First-principles data

Rb2Sn3Br8 [C2/m]
functional: r2SCAN+rVV10
effective mass of electrons: 0.61 m_e

triclinic (H<sub>3</sub>O)C<sub>2</sub>O<sub>2</sub>Cl<sub>3</sub>·5H<sub>2</sub>O [P-1, no. 2]
functional: r2SCAN+rVV10
effective mass of electrons: 43.00 m_e

monoclinic BaTeSe [C2, no. 5]
functional: r2SCAN+rVV10
effective mass of electrons: 0.21 m_e

rhombohedral Cr<sub>2</sub>BaK<sub>2</sub>O<sub>8</sub> [R-3m, no. 166]
functional: r2SCAN
effective mass of electrons: 4.70 m_e

trigonal VGaRbF<sub>6</sub> [P312, no. 149]
functional: r2SCAN+U
effective mass of electrons: 0.62 m_e

cubic MoLiCs<sub>2</sub>Br<sub>6</sub> [Fm-3m, no. 225]
functional: r2SCAN+U+rVV10
effective mass of electrons: 1.00 m_e

C14H22N2NiO4S4 [P-1]
functional: r2SCAN+rVV10
effective mass of electrons: 3.90 m_e

TlCu(CO3)(OH) [P63/m]
functional: r2SCAN+rVV10
effective mass of electrons: 31.00 m_e

cubic PdTlFr<sub>2</sub>F<sub>6</sub> [Fm-3m, no. 225]
functional: r2SCAN
effective mass of electrons: 0.87 m_e

monoclinic In<sub>2</sub>Tl<sub>3</sub>KI<sub>6</sub> [C2/m, no. 12]
functional: r2SCAN+rVV10
effective mass of electrons: 0.37 m_e

monoclinic Ga<sub>2</sub>BaO<sub>4</sub> [Cc, no. 9]
functional: r2SCAN
effective mass of electrons: 0.40 m_e

monoclinic Mn<sub>5</sub>NiBr<sub>12</sub> [C2/m, no. 12]
functional: r2SCAN+U+rVV10
effective mass of electrons: 36.00 m_e

orthorhombic Al<sub>4</sub>CaS<sub>7</sub> [Pmn2<sub>1</sub>, no. 31]
functional: r2SCAN
effective mass of electrons: 0.78 m_e

Rb2NaYbBr6 [Fm-3m]
functional: r2SCAN+rVV10
effective mass of electrons: 35.00 m_e

RbFe2Se3 [Cmcm]
functional: r2SCAN+rVV10
effective mass of electrons: 4.40 m_e

monoclinic La<sub>2</sub>HCl<sub>3</sub> [C2/m, no. 12]
functional: r2SCAN+rVV10
effective mass of electrons: 2.00 m_e

C24H18N6 [P-1]
functional: r2SCAN+rVV10
effective mass of electrons: 0.90 m_e

monoclinic C<sub>12</sub>H<sub>19</sub>O<sub>4</sub>P [P2<sub>1</sub>, no. 4]
functional: r2SCAN+rVV10
effective mass of electrons: 7.00 m_e

LiCrHfS4 [Imma]
functional: r2SCAN
effective mass of electrons: 0.63 m_e

monoclinic NbCe<sub>2</sub>KO<sub>6</sub> [C2/m, no. 12]
functional: r2SCAN+U
effective mass of electrons: 4.60 m_e

orthorhombic Li<sub>2</sub>RbP [Pmmn, no. 59]
functional: r2SCAN
effective mass of electrons: 0.33 m_e

Tl2PbMnCl6 [P-1]
functional: r2SCAN+U+rVV10
effective mass of electrons: 0.92 m_e

In3GaO6 [Ia-3]
functional: r2SCAN
effective mass of electrons: 0.22 m_e

monoclinic SnCa<sub>2</sub>SrSe<sub>4</sub> [P2/m, no. 10]
functional: r2SCAN+rVV10
effective mass of electrons: 0.37 m_e

Fe2O2(TeO3) [P21/c]
functional: r2SCAN+U
effective mass of electrons: 8.40 m_e

rock-salt RbH [Fm-3m]
functional: r2SCAN+rVV10
effective mass of electrons: 0.49 m_e

orthorhombic C<sub>3</sub>H<sub>6</sub>Cl<sub>4</sub>N<sub>3</sub>O<sub>2</sub>P<sub>3</sub> [Cmc2<sub>1</sub>, no. 36]
functional: r2SCAN+rVV10
effective mass of electrons: 2.10 m_e

monoclinic C<sub>8</sub>H<sub>8</sub>Br<sub>2</sub> [P2<sub>1</sub>/c, no. 14]
functional: r2SCAN+rVV10
effective mass of electrons: 1.30 m_e

triclinic FeSr<sub>2</sub>SbO<sub>6</sub> [P-1, no. 2]
functional: r2SCAN+U
effective mass of electrons: 2.30 m_e

tetragonal RhCs<sub>3</sub>F<sub>7</sub> [P4/mbm, no. 127]
functional: r2SCAN
effective mass of electrons: 38.00 m_e

cubic LaBa<sub>2</sub>SbO<sub>6</sub> [Fm-3m, no. 225]
functional: r2SCAN
effective mass of electrons: 0.58 m_e

monoclinic Ba<sub>4</sub>As<sub>2</sub>O [P2<sub>1</sub>/m, no. 11]
functional: r2SCAN+rVV10
effective mass of electrons: 0.38 m_e